near-interface oxygen vacancy in a-HfO$_2$/a-In$_2$O$_3$ (1.0 Å into the amorphous HfO2 from interface 1) was studied in HISS (remark: one site in one model; one charge is only metastable; a lower structure may be missing; the same calculation in HSE06 missed its lab check), where its thermodynamic charge-state transition energy (+2/+1) measured from the valence band top of amorphous In$_2$O$_3$ equals 3.68 eV and its thermodynamic charge-state transition energy (+2/0) measured from the valence band top of amorphous In$_2$O$_3$ equals 3.60 eV.